Computed values

When 2H-WS2 in No. 194 is calculated with r²SCAN+rVV10, quasi-harmonic to first order, the αc (300 K, r²SCAN) is 7.4 ppm/K.
We ran r²SCAN, quasi-harmonic to first order on AuGe2 in No. 61 and found that its αc (300 K, r²SCAN) is 8.9 ppm/K.
When ThNF in No. 166 is calculated with r²SCAN, quasi-harmonic to first order, the αc (300 K, r²SCAN) is 14.0 ppm/K.
When SnONH in No. 12 is calculated with r²SCAN+rVV10, quasi-harmonic to first order, the αc (300 K, r²SCAN) is 4.3 ppm/K.